| crystal | method | remark | result |
|---|---|---|---|
| amorphous Si65B35 oxide | r2SCAN+rVV10 | a learned potential made the glass | average B Born effective charge Z* 2.25 e; average O Born effective charge Z* -1.57 e; average Si Born effective charge Z* 3.23 e |
| amorphous Si₀.₇₁Y₀.₂La₀.₀₉O₁.₀₈₇N₀.₅₁₂ | r2SCAN+rVV10 | a learned potential made the glass | average La Born effective charge Z* 3.97 e; average N Born effective charge Z* -2.33 e; average O Born effective charge Z* -1.99 e; average Si Born effective charge Z* 3.19 e; average Y Born effective charge Z* 3.74 e |
| amorphous Pb45Nb27Hf20Bi8 oxide | r2SCAN+rVV10 | a learned potential made the glass | average Bi Born effective charge Z* 4.19 e; average Hf Born effective charge Z* 5.04 e; average Nb Born effective charge Z* 5.63 e; average O Born effective charge Z* -2.61 e; average Pb Born effective charge Z* 3.16 e |
| amorphous Si73Zr20Ca7 oxynitride with 42% N | r2SCAN+rVV10 | a learned potential made the glass | average Ca Born effective charge Z* 2.55 e; average N Born effective charge Z* -2.37 e; average O Born effective charge Z* -2.03 e; average Si Born effective charge Z* 3.27 e; average Zr Born effective charge Z* 4.51 e |